Computed values

crystal & symmetry & case & functional & result \\
\hline
Mn$_{2}$CrSr$_{2}$P$_{2}$O$_{2}$ & I4/mmm & - & r²SCAN & modulus of rigidity (G) 58 GPa; Young's modulus of elasticity 138 GPa \\
lanthanum copper scandium sulfide (La$_{2}$CuScS$_{5}$) & Pnma & non-spin-polarized & r2SCAN+rVV10 & calculated density 4.83 g/cm^3; cohesion energy 5.64 eV per atom \\